DFT results

An O atom (bonded to 2 In and 2 Ga; 3.82 Å from the defect) at interstitial H (charge +1; as a hydroxyl; nearest metals Zn at 2.2 Å, Zn at 2.4 Å, In at 2.5 Å, Ga at 2.7 Å and Ga at 2.8 Å) in amorphous form of InGaZnO4 was studied in HSE06 on r2SCAN geometries (remark: such values missed their lab check; a learned potential made the glass), where its ¹⁷O quadrupole coupling C_Q (eQV_zz/h) equals 1.68 MHz.